DFT (r2SCAN) run on Ti4Mo (R-3m) finished: calculated density = 5.726 g/cm^3, average nearest-neighbor distance = 2.600 angstrom, lattice parameter a = 4.577 angstrom, c lattice constant = 13.78 angstrom, mean first-shell distance at the Ti site = 2.907 angstrom
DFT (r2SCAN) run on Hf2MoAl3 (R-3m) finished: calculated density = 8.474 g/cm^3, average nearest-neighbor distance = 2.785 angstrom, lattice parameter a = 5.265 angstrom, c lattice constant = 13.07 angstrom, average Hf-site bond length (16 nearest neighbors) = 3.136 angstrom
DFT (r2SCAN) run on ZnSiN2 (I-42d) finished: calculated density = 4.931 g/cm^3, average nearest-neighbor distance = 1.819 angstrom, lattice parameter a = 4.441 angstrom, c lattice constant = 8.299 angstrom, average N-site bond length (4 nearest neighbors) = 1.893 angstrom
DFT (r2SCAN) run on monoclinic Ba3Sr3Se2Te4 (C2) finished: calculated density = 4.814 g/cm^3, average nearest-neighbor distance = 3.282 angstrom, lattice parameter a = 8.303 angstrom, unit cell dimension b = 14.34 angstrom, c lattice constant = 8.300 angstrom, angle β between the conventional lattice vectors a and c = 110.3 deg
DFT (r2SCAN) run on cubic RuRhP (F-43m) finished: calculated density = 9.315 g/cm^3, average nearest-neighbor distance = 2.387 angstrom, lattice parameter a = 5.513 angstrom, average Rh-site bond length (4 nearest neighbors) = 2.387 angstrom
DFT (r2SCAN) run on tetragonal MgPd2Cu (P4/mmm) finished: calculated density = 8.727 g/cm^3, average nearest-neighbor distance = 2.629 angstrom, lattice parameter a = 3.081 angstrom, c lattice constant = 6.026 angstrom, average Cu-site bond length (12 nearest neighbors) = 2.755 angstrom
DFT (r2SCAN) run on AuCuSb (F-43m) finished: calculated density = 10.34 g/cm^3, average nearest-neighbor distance = 2.712 angstrom, lattice parameter a = 6.262 angstrom, average Cu-site bond length (4 nearest neighbors) = 2.712 angstrom
DFT (r2SCAN) run on cubic Nb3Fe (Fm-3m) (remark: doubtful: a missing or small moment may come from starting with too little spin, or none) finished: calculated density = 8.775 g/cm^3, average nearest-neighbor distance = 2.740 angstrom, lattice parameter a = 6.327 angstrom, average Fe-site bond length (8 nearest neighbors) = 2.740 angstrom